Calculated properties

transition-state theory on ωB97M-V//r²SCAN+rVV10 predicts that the reaction Si-H* + SiH3Cl → Si-SiH3* + HCl on hydrogen-terminated silicon (110) surface with one H atom on each topmost Si (surface cell area 1.25 nm², p = 10 Pa) (remark: r2SCAN+rVV10 missed its lab check on sticking probabilities; with estimated vibrations) has a log10 of the net turnover frequency in s⁻¹ at 150 °C, neglecting competing reactions of -26.8, a log10 of the net turnover frequency in s⁻¹ at 250 °C, neglecting competing reactions of -21.6, a log10 of the net turnover frequency in s⁻¹ at 350 °C, neglecting competing reactions of -17.9 and a log10 of the net turnover frequency in s⁻¹ at 450 °C, neglecting competing reactions of -15.3.
HSE06 predicts that Ti_La in hexagonal lanthanum(III) oxide in P-3m1, #164 (global-minimum configuration found for each charge state) (remark: not checked against measurements) has a ΔE^f (q = +1, EF = Ev, hydrostatic, ΔV/V0 = -1.5%) of -6 meV, a ΔE^f (q = +1, EF = Ev, hydrostatic, ΔV/V0 = +1.5%) of -13 meV, an E_form(ε_biax = -2%) − E_form(ε_biax = 0), (001) plane, q = +1, EF = EV of -344 meV, an E_form(ε_biax = +2%) − E_form(ε_biax = 0), (001) plane, q = +1, EF = EV of 312 meV, a formation energy at -1% strain under [100] uniaxial stress relative to the unstrained crystal, charge state +1, energetically most favourable orientation, Fermi level at the valence band maximum of 3 meV and a formation energy at +1% strain under [100] uniaxial stress relative to the unstrained crystal, charge state +1, energetically most favourable orientation, Fermi level at the valence band maximum of 38 meV.
r²SCAN predicts that the bcc-Mo(110)/fcc-Cu(111) interface at an interfacial O coverage of 2.6 atoms nm⁻² (stack given from the bottom upwards, 11:14 matched surface cells, coherency strain up to 1.7%, azimuthal misorientation 4° between successive crystals' close-packed rows) (remark: this method missed its lab check; an idealized interface; the parted faces rebuild) has a separation energy per unit area at the weakest plane of 2.79 J m⁻².
LC-ωPBE-D3(BJ)/SMD//B3LYP-D4 gives the aqueous cleavage of the Si-Si bond of SiH2-SiH2 in the ring SiH2(SiH2)3 (a cluster model of amorphous silicon) by F⁻ (3 added explicit waters, c(etchant) = 1 mol/L, along the associative path) (remark: this method missed its lab check) a Gibbs free energy of the fourth transition state (H transfer) relative to the separated reactants at 25 °C of 62.7 kJ/mol and a ΔG of the product complex vs. separated reactants (25 °C) of -66.7 kJ/mol.
HSE06 (partly with r²SCAN force constants) + T-matrix and Boltzmann transport gives V_O in monoclinic hafnium dioxide in P21/c, #14 (O site with CN = 3, q = +2, defect conc. 1E20/cm3, excl. free-carrier scattering, a axis shortest and c longest) (remark: the same calculation in r2SCAN missed its lab check on dopants that give free carriers; the defect's scattering is probably a little low; the host's anharmonic force constants fit less well than usual; a lower structure may have been missed; this charge state may not be the stable one) a κph (∥ a, 300 K) of 11.0 W m-1 K-1, a lattice thermal conductivity along the b axis at 300 K of 11.6 W m-1 K-1 and a lattice thermal conductivity κL along c* at 300 K of 9.53 W m-1 K-1.
transition-state theory on HSE06-D3(BJ)//r²SCAN+rVV10 predicts that the reaction N-H* + IMe → N* and (IMe·H)* (IMe = 1,3-dimethylimidazol-2-ylidene) on amorphous Si3N4 surface with 4.3 NH2 nm⁻² and 4.3 NH nm⁻² (surface cell area 1.16 nm², p = 10 Pa) (remark: r2SCAN+rVV10 missed its lab check on sticking probabilities; its edge-sharing tetrahedra may be unusually reactive; one patch of a glass that a learned potential made; the slab has a lower form) has an Arrhenius activation energy at 250 °C, relative to the adsorbed state of 0.39 eV, a lg(k/s⁻¹) for the reaction starting from the adsorbed state, 250 °C of 7.5, a lg(k_rev/s⁻¹), T = 250 °C of 12.8 and a log10 of the forward rate per site in s⁻¹ at 250 °C, ignoring the reverse reaction of 4.0.
DD-r²SCAN gives Pd_Si in 4H-silicon carbide (at the h site of Si, total magnetic moment 1 μ_B for q = +1 and 2 μ_B for q = 0) (remark: such values missed their lab check) a PL FWHM (0 K, electron capture, initial charge +1) of 0.35 eV and a full width at half maximum of the emission band at 0 K for hole capture at charge 0 of 0.33 eV.
r²SCAN on r²SCAN+rVV10 geometries predicts that intact adsorbed EtOH on adsorbate-free Ru(0001) (θ = 0.99 nm⁻²) has a WF after adsorption of 4.14 eV.
ωB97M-V//ωB97X-D3(BJ) gives H-atom loss on electron ionization of gaseous ZnH(CF3) (products: Zn(CF3)⁺ + H + 2 e⁻) (remark: not checked against measurements) a thermochemical threshold at 0 K of 11.58 eV.
r²SCAN+rVV10 gives C on Se's site in free-standing monolayer 1T-ZrSe2 (remark: depends on the cell's size; one charge is never the lowest in HSE06 (negative U); such values missed their lab check) an ε(0/−1) − Ev of 0.17 eV, an Ec − ε(0/−1) of 0.67 eV and a defect level ε(0/-1) with respect to the vacuum level of -5.82 eV.
ωB97M-V//ωB97X-D3(BJ) gives the product complex of the gas-phase protolysis Ni(CH2CHCH2)Cp + CH3OH → Ni(CH2CHCH2)(CH3O) + CpH (total electron spin 0) (remark: not checked against measurements) a ΔH_298 with respect to the isolated reactants of 59.3 kJ/mol.
PBE0-D3(BJ)//ωB97X-D3(BJ) predicts that the gas-phase dissociative electron attachment e⁻ + ZrCpMe → ZrMe + Cp⁻ (remark: not checked against measurements; a ground state's spin is unsure) has a thermochemical threshold at 0 K of 2.89 eV.
r²SCAN + transition-state theory with a kT/h prefactor gives an O3≡Si• dangling bond near the SiO2/Si0.75Ge0.25(001) interface, with the Si0.75Ge0.25 pseudomorphically strained to Si (3.6 Å into the amorphous SiO2 from interface 2, total charge +1, reaction: Si-H + H on an anion → bare Si + H2) (remark: one path at one site in one model; the same calculation in HSE06 missed its lab check) a log10 of the ZPE-corrected forward rate constant in s⁻¹ at 125 °C of 6.6, a log10 of the ZPE-corrected forward rate constant in s⁻¹ at 400 °C of 9.4, a log10 kr (s⁻¹, ZPE-corrected, T = 125 °C) of 8.9 and a log10 kr (s⁻¹, ZPE-corrected, T = 400 °C) of 10.7.
PBEsol predicts that AlN (wurtzite), Gd content 16.7% of cation sites ((0001) film, -2% biaxial strain, Al40Gd8N48 SQS cell, homogeneous polarization switching via the h-BN-like structure) (remark: not checked against measurements) has a ferroelectric switching barrier of 518.0 meV per formula unit and an end-point energy difference of the switching path (final minus initial) at fixed dopant arrangement of 8.1 meV per formula unit.
r²SCAN+rVV10 predicts that one N2 molecule on free-standing graphene with a divacancy whose 4 rim atoms are replaced by O (at the vdW adsorption minimum) has a distance between the center of mass and the sheet midplane of 2.72 Å, a lateral distance of the center of mass from the defect center of 0.04 Å, an acute angle between the molecule's axis and the sheet's normal of 90 degrees, a net Bader charge on the molecule of 0.00 e, a min. r(N_mol···O_sheet) of 3.06 Å and a min. r(N_mol···C_sheet) of 3.39 Å.
HSE06 predicts that Y3Tl5 in Cmcm (r2SCAN structure, axes b < a < c) has an a-axis ρ₀λ figure of merit in the constant-mean-free-path approximation of 22.5 ×10⁻¹⁶ Ω m², a ρ₀λ product along b (constant mean free path approximation) of 25.3 ×10⁻¹⁶ Ω m², a ρ₀λ product along c (constant mean free path approximation) of 23.1 ×10⁻¹⁶ Ω m² and a ρλ product (constant mean free path, from the direction-averaged conductivity) of 23.5 ×10⁻¹⁶ Ω m².
rev-vdW-DF2 gives the SiHCl3* → SiHCl2* + Cl* step on the Si-terminated IrSi(011) slab (axes b < a < c) (remark: not checked against measurements) a ΔE_rxn (species adsorbed separately) of -1.78 eV.
r²SCAN gives O_i in a-InGaZnO4 (quench rate 270 K/ps) (peroxide site, bond lengths at q = 0: O(1)–Ga 1.95 Å, O(1)–Zn 2.02 Å, O(2)–Zn 1.95 Å, O(2)–In 2.15 Å) (remark: a learned potential made the glass; not checked against measurements, and a related check on crystals missed; a single hole may be bound too weakly; one site in one model) an Ec − ε(0/−1) of 0.70 eV, an Ec − ε(−1/−2) of 1.04 eV, an ε(0/−1) − Ev of 0.72 eV and an ε(−1/−2) − Ev of 0.37 eV.
r²SCAN-D4/SMD//B3LYP-D4 gives the aqueous cleavage of the Si-Ge bond of Si(OH)3-GeH3 (a cluster model of SiGe) by OH⁻ (3 further explicit waters, etchant at 1 mol/L, associative path) (remark: this method missed its lab check) a ΔG of the product complex vs. separated reactants (25 °C) of -102.4 kJ/mol.
LAK on r²SCAN geometries predicts that an O atom (bonded to 1 In, 1 Ga and 1 Zn; 2.98 Å from the defect) at an O vacancy holding one H (charge +1; as H on metal; the missing O was bonded to 1 In, 1 Ga and 1 Zn; nearest metals Ga at 1.9 Å, Zn at 2.3 Å, In at 2.6 Å, Zn at 3.0 Å and In at 3.5 Å) in amorphous In-Ga-Zn oxide (In:Ga:Zn = 4:2:3) (remark: such values missed their lab check; a learned potential made the glass) has a C_Q(¹⁷O) of 3.91 MHz.
r²SCAN+rVV10 gives the reaction Si-O + H2O → Si-OH + H-O of one molecule with one Si-O bond in organosilicate glass (SiCOH) with CH3/Si = 2/3 (Si27C18O45H54 model) (lowest among the bonds of this kind examined) (remark: barely checked against measurements; the glass is a bond-switching model; probably about 0.2 eV too low, to judge by coupled cluster on molecules) a transition-state energy relative to the gas-phase molecule and pristine glass of 0.83 eV.
PBEsol + Boltzmann transport with a constant mean free path gives niobium metal (DFT-r2SCAN optimised crystal structure) (remark: not checked against measurements) an orbital MR (B ⊥ I, Bλ = 100 T nm, three-axis average) of 0.19 %, an orbital MR (B ⊥ I, Bλ = 1000 T nm, three-axis average) of 9.3 %, a longitudinal orbital MR (three-axis average, field × mean free path = 100 T nm) of 0.089 % and a longitudinal orbital MR (three-axis average, field × mean free path = 1000 T nm) of 3.1 %.
CCSD(T)//PBE0-D3(BJ) predicts that the gas-phase reaction AlF3(PMe3) → AlF3 + PMe3 has a BDE at 298 K of 139.4 kJ/mol.
scalar-relativistic PBE0 predicts that an isolated pair of neutral Zr and La atoms (lowest electronic state found, relative to the separate atoms) (remark: not checked against measurements) has an interaction energy ΔE_int at 2.4 Å of -2.788 eV.